First-principles data

Compound; Case; Theory; Remark; Result
interstitial chlorine in amorphous indium gallium zinc oxide (In:Ga:Zn = 5:1:6); at a site where it rests at charge -1 as a chloride ion, with Cl bonded to Zn at 2.31 Å, Zn at 2.37 Å, In at 2.98 Å, Fermi level at the conduction band minimum, against ½Cl2; DD-PBE0; "a learned potential made the glass; not checked against measurements; one site in one model"; E_f (q = -1) -1.02 eV
adsorbed SiCl₂SiCl₃ on Si-terminated CoSi₂(111) carrying 2.7 pre-adsorbed Co per nm²; in-plane cell area 1.12 nm²; RPBE//rev-vdW-DF2; "the same calculation in rev-vdW-DF2 missed its lab check on clean surfaces; an adsorbate has partly split"; "formation energy (gas-phase references: HCl, SiH₄, H₂) -4.26 eV; ΔE_ads relative to the clean surface (positive = weaker adsorption) -0.89 eV"